Simulation summary

| compound | functional | remark | reaction energy relative to isolated adsorbed species, without coadsorbate interactions [eV] |
|---|---|---|---|
| CH3CCCCH3* → CH3CCCCH2* + H* on Mo(110) | r2SCAN+rVV10//rev-vdW-DF2 | not checked against measurements | -0.15 |
| Langmuir–Hinshelwood step cyclo[C(CHCH)CHCHCHCH](a) + O(a) → cyclo[C(CHC)CHCHCHCH](a) + OH(a) over Ru(0001) | optB88-vdW//rev-vdW-DF2 | not checked against measurements | 0.51 |